According to r²SCANh, ordered Sn<sub>0.125</sub>Ge<sub>0.125</sub>Si<sub>0.75</sub> in Cm (remark: doubtful: it includes the strain energy of another functional's geometry) has an energy of mixing ΔE<sub>mix</sub> (reference states: GeSi<sub>3</sub> and SnSi<sub>3</sub>, both in space group C2/m) of 3.363 meV atom⁻¹.